First-principles data

Within r²SCAN with HSE06 band edges, substitutional F on the S site in Y4Si2O7S3 (#141) (site 4a at 0 0.75 0.12, in the growth that favours it most) is found to have a defect formation energy E^f for a mid-gap Fermi level of -0.09 eV.

Within r²SCAN+rVV10 with HSE06 band edges, a Zn antisite on the Tb site in CsTbZnSe3 (#63) (in the growth that favours it most) is found to have a defect formation energy E^f for a mid-gap Fermi level of 0.56 eV.

Within r²SCAN with HSE06 band edges, substitutional N on the O site in YScO2(O2) (#8) (site 2a at 0.78 0 0.66, in equilibrium with the phases into which the crystal would decompose) is found to have a defect formation energy E^f for a mid-gap Fermi level of 4.13 eV.

Within r²SCAN with HSE06 band edges, a Sc antisite on the Er site in K4Er3ScO8 (#166) (in the growth that favours it most) is found to have a defect formation energy E^f for a mid-gap Fermi level of 0.04 eV.

Substitutional In on the Cd site in Ag2CdO4 (#88) (in equilibrium with the phases into which the crystal would decompose) was studied in r²SCAN with HSE06 band edges (remark: further charges may be stable), where its defect formation energy E^f for a mid-gap Fermi level equals -0.15 eV.

Substitutional F on the Se site in ordered Cd0.2Zn0.8Se (#160) (site 3a at 0 0 0.64, in the growth that favours it most) was studied in r²SCAN with HSE06 band edges (remark: further charges may be stable), where its defect formation energy E^f for a mid-gap Fermi level equals 0.47 eV.

Within r²SCAN with HSE06 band edges, the H interstitial in SrMgF4 (strontium magnesium fluoride) (#36) (in the growth that favours it most) is found to have a defect formation energy E^f for a mid-gap Fermi level of 1.06 eV.

Within r²SCAN with HSE06 band edges, In on Sn's site in SrZnSn(PO4)2 (P-1) (in the growth that favours it most) is found to have a defect formation energy E^f for a mid-gap Fermi level of 0.80 eV.

Within r²SCAN+rVV10 with HSE06 band edges, an As antisite on the In site in ordered InAs0.75P0.25 (#25) (site 1a at 0 0 0, in the growth that favours it most) (remark: further charges may be stable) is found to have a defect formation energy E^f for a mid-gap Fermi level of 1.23 eV.

A Mo antisite on the Th site in Rb4ThMo4O16 (#15) (in the growth that favours it most) was studied in r²SCAN with HSE06 band edges, where its defect formation energy E^f for a mid-gap Fermi level equals 1.30 eV.

Within r²SCAN with HSE06 band edges, substitutional F on the S site in La3MgAlS7 (#173) (site 6c at 0.1 0.58 0.27, in the growth that favours it most) (remark: further charges may be stable) is found to have a defect formation energy E^f for a mid-gap Fermi level of 0.21 eV.

Substitutional Li on the Mg site in Ag2MgGeO4 (#82) (in equilibrium with the phases into which the crystal would decompose) was studied in r²SCAN with HSE06 band edges (remark: further charges may be stable), where its defect formation energy E^f for a mid-gap Fermi level equals 0.66 eV.